Q: What does LAK on r2SCAN geometries give for an H atom (neighbours Zn at 1.61 Å (which has 3 O), In at 2.13 Å (4 O); nearest O at 2.50 and 2.81 Å) at an O vacancy with one H 2.6 Å away (charge 0; as H on metal; the missing O was bonded to 1 Ga and 3 Zn; the metals nearest to the vacant site are Ga at 2.0 Å, Zn at 2.3 Å, Zn at 2.6 Å, Zn at 2.8 Å and Zn at 3.3 Å) in low-density amorphous structure of InGaZnO₄ at 5.53 grams per cubic centimetre (remark: a learned potential made the glass; the structure isn't a minimum in HSE06; it may ionize in a larger cell; this form is never the stable one in HSE06)?
A: The net s spin on the atom (in its PAW sphere) is 0.006 electrons.

Q: What does HSE06 on r2SCAN geometries give for an In atom (neighbours O at 2.13, 2.14, 2.17, 2.25 and 2.30 Å; H at 1.94 Å; nearest metal In at 3.16 Å; 1.94 Å from the defect) at an O vacancy holding one H (charge 0; as H on metal; the missing O was bonded to 3 In; nearest metals In at 2.0 Å, In at 2.1 Å, Ga at 2.4 Å, In at 2.6 Å and Ga at 3.1 Å) in a-InGaZnO (In:Ga:Zn = 2:3:1) (remark: a learned potential made the glass; it may ionize in a larger cell; this form is never the stable one in HSE06)?
A: The net s spin on the atom (in its PAW sphere) is 0.010 electrons, the net p spin on the atom (in its PAW sphere) is 0.009 electrons and the net d spin on the atom (in its PAW sphere) is 0.003 electrons.

Task: estimate the r²SCAN result for an H atom (neighbours Ga at 1.68 Å (which has 4 O), Zn at 1.76 Å (4 O); nearest O at 2.43 and 2.51 Å) at an O vacancy with one H 2.3 Å away (charge 0; as H on metal; the missing O was bonded to 3 Ga; the metals nearest to the vacant site are Ga at 1.8 Å, Ga at 2.0 Å, Ga at 2.2 Å, Ga at 3.1 Å and Zn at 3.4 Å) in gallium zinc oxide (amorphous, 5 Ga per 1 Zn) (remark: a learned potential made the glass; this form is never the stable one in HSE06).
Answer: net s spin on the atom (in its PAW sphere) 0.013 electrons

Q: What does LAK on r2SCAN geometries give for a Zn atom (neighbours O at 1.87, 1.91 and 1.96 Å; nearest metal Ga at 3.02 Å; 2.51 Å from the defect) at an O vacancy with one H 2.2 Å away (charge 0; as H on metal; the missing O was bonded to 2 Ga and 1 Zn; the metals nearest to the vacant site are Ga at 1.9 Å, Zn at 2.5 Å, Ga at 2.7 Å, Zn at 3.1 Å and Zn at 3.2 Å) in a-InGaZnO (In:Ga:Zn = 1:1:2) (remark: a learned potential made the glass; this form is never the stable one in HSE06)?
A: The net s spin on the atom (in its PAW sphere) is 0.003 electrons, the net p spin on the atom (in its PAW sphere) is 0.009 electrons and the net d spin on the atom (in its PAW sphere) is 0.010 electrons.